Simulation summary

r2SCAN+rVV10 predicts that P42/nmc-phase ZrO₂ whose cation sites are 6.25% Al and whose O sites are 1.56% vacant, the vacancies compensating the dopant (polar-phase (001) in-plane lattice, ε_∥ = -1%, this phase in its lowest-energy epitaxial orientation, single quasirandom Zr₃₀Al₂O₆₃ supercell) has a mean atomic charge of Al from Bader analysis of 2.59 e, a mean atomic charge of Zr from Bader analysis of 2.69 e and a mean atomic charge of O from Bader analysis of -1.36 e.